Simulation summary

r2SCAN+rVV10 with HSE06 band edges run on YAG(110) [Ia-3d]/indium phosphide (110) [F-43m] stack finished: valence offset (film less substrate) = -3.00 eV, conduction offset (film less substrate) = 1.86 eV
r2SCAN+rVV10 run on rhodium(100)–1L-PdSe2 interface (remark: the sheet didn't stay whole) finished: unrelaxed work of separation = 2.33 J/m², spacing = 2.02 Å, work function of the contact = 5.19 eV, change of vacuum level on adding the sheet = -0.0566 eV
r2SCAN+rVV10 with HSE06 band edges run on film of platinum(100) [Fm-3m] on ruthenium ditelluride (100) [Pa-3] (remark: this method failed a lab check: a barrier's change between two metals on one substrate) finished: electron barrier = -0.287 eV, hole barrier = 0.987 eV
r2SCAN+rVV10 with HSE06 band edges run on Fm-3m BaO(100) on P4/nmm SrTiN2(001) finished: valence offset (film less substrate) = -1.25 eV, conduction offset (film less substrate) = 0.0632 eV
r2SCAN+rVV10 run on Pm-3m HfRu(110) on P63/mmc WSe2(0001) finished: shortest distance across = 2.60 Å, interface dipole = 0.171 eV
r2SCAN with HSE06 band edges run on Au on BeTe(001) (remark: this method failed a lab check: a barrier's change between two contacts on one III–V crystal; this method failed a lab check: a barrier's change between two nitrides or other such compounds on Si or Ge) finished: electron barrier = 1.86 eV, hole barrier = 0.551 eV
r2SCAN+rVV10 run on terbium arsenide (100) [Fm-3m]/hafnium diboride (10-11) [P6/mmm] interface, lattice match 2 finished: work of separation = 1.77 J/m², shortest distance across = 2.15 Å, contact potential = -0.325 eV
r2SCAN+rVV10 run on hafnium dodecaboride (100) [Fm-3m]/zirconium silicon selenide (001) [P4/nmm] interface finished: work of separation = 0.891 J/m², shortest distance across = 2.09 Å, contact potential = -0.280 eV
r2SCAN+rVV10 run on barium titanate (100) [Amm2]/Cu2HgSiTe4(001) [I-42m] interface finished: shortest distance across = 1.92 Å
r2SCAN+rVV10 with HSE06 band edges run on Immm LiC(101) on F-43m GaAs(110) finished: valence offset (film less substrate) = -2.38 eV, conduction offset (film less substrate) = 0.962 eV
r2SCAN+rVV10 run on barium telluride (100) [Fm-3m]/Ca3BiN(100) [Pm-3m] interface finished: work of separation = 0.808 J/m², shortest distance across = 2.58 Å, interface dipole = 0.103 eV
r2SCAN+rVV10 run on diyttrium carbide (0001) [R-3m]/lead selenide (111) [Fm-3m] interface, lattice match 4 (remark: this method failed a lab check: work of separation) finished: work of separation = 2.54 J/m²
r2SCAN+rVV10 run on tellurium trioxide (01-12) [R-3c]/alumina(01-12) [R-3c] interface finished: work of separation = 2.05 J/m², shortest distance across = 1.71 Å, interface dipole = 3.00 eV
r2SCAN+rVV10 run on Ca3Ti2O7(110) [Cmc2_1]/magnesium aluminate (111) [Fd-3m] interface finished: work of separation = 2.44 J/m², shortest distance across = 1.86 Å, interface dipole = -0.282 eV
r2SCAN with HSE06 band edges run on dinickel germanide/germanium(001) Schottky junction finished: electron barrier = 0.667 eV, hole barrier = -0.0142 eV
r2SCAN+rVV10 run on Zr3O(0001) [R-3c]/antimony telluride (0001) [R-3m] interface finished: shortest distance across = 2.79 Å, interface dipole = 0.0302 eV
r2SCAN+rVV10 with HSE06 band edges run on film of triiron silicide (111) [Fm-3m] on lanthanum oxysulfide (0001) [P-3m1] (remark: this method failed a lab check: a barrier's change between two metals on one substrate) finished: electron barrier = 1.33 eV, hole barrier = 2.75 eV
r2SCAN+rVV10 run on Co2MnGe(110) [Fm-3m]/aluminum phosphide (110) [F-43m] interface (remark: this method failed a lab check: work of separation) finished: work of separation = 2.47 J/m²
r2SCAN+rVV10 run on tetrapalladium sulfide (100) [P-42_1c]/tin monoxide (001) [P4/nmm] interface (remark: this method failed a lab check: work of separation) finished: work of separation = 2.07 J/m²
HSE06 + spin-orbit coupling run on Al0.75Ga0.25As0.3125P0.6875/AlxGa1−xAs (x = 0.25) interface grown on AlP(001) finished: electron barrier from the first layer into the second = 0.365 eV, hole barrier from the first layer into the second = -0.743 eV, calculated first layer's gap = 1.99 eV, calculated second layer's gap = 1.61 eV
r2SCAN+rVV10 run on zirconium(10-10) [P6_3/mmc]/tantalum monoboride (010) [Cmcm] interface, lattice match 2 finished: work of separation = 5.16 J/m², shortest distance across = 2.69 Å, contact potential = -0.534 eV
r2SCAN+rVV10 with HSE06 band edges run on film of LaNi2(100) [Fd-3m] on zinc oxide (10-10) [P6_3mc] (remark: this method failed a lab check: a barrier's change between two metals on one substrate) finished: electron barrier = -0.184 eV, hole barrier = 2.71 eV
r2SCAN+rVV10 run on sodium fluoride (100) [Fm-3m]/Ca3BiN(100) [Pm-3m] interface finished: work of separation = 0.437 J/m², shortest distance across = 2.38 Å, interface dipole = -0.981 eV
r2SCAN+rVV10 run on Ti5Zn2C3 (titanium zinc carbide) (R-3m, no. 166) finished: work of adhesion to Cu(111) by r2SCAN+rVV10 = 4.16 J/m²